Simulation summary

vdW-DF2 run on MnBi₂Te₄, two-dimensional (2D) nanosheet finished: largest on-site spin moment = 4.554 Bohr magnetons
MACE-MPA-0 (machine-learned potential) run on LiRhNiBi in #216 finished: lowest optical phonon frequency at Γ (imaginary shown as negative) = 109.7 cm^-1
SCAN run on Eu2AgCuP2 in P-6m2 (remark: doubtful) finished: DOS within ~0.2 eV of EF = 0.649 states/eV per atom, near-EF spin polarization = 98.26 %
GFN1-xTB (tight binding) run on LiC₁₂ in #191, +1.2% uniaxial deformation along [1-100] finished: cell volume per atom = 8.6 Å3/atom